First-principles data

compound; case; functional; remark; Et − EV (0/-1, o-HfO2) [eV]; Et − EV (-1/-2, o-HfO2) [eV]
O vacancy with 2 La in place of 2 Hf beside it near the interface of orthorhombic HfO2(100) on amorphous SiO2; in orthorhombic HfO2, 0.7 Å from interface 1; TASK; "one site in one model; a metastable level in HSE06; includes a wider rearrangement of the stack; the same calculation in HSE06 missed its lab check"; 5.30; 4.46